Calculated properties

GeSn2N4 (Pm) by HSE06@PBE => calculated Eg 1.66 eV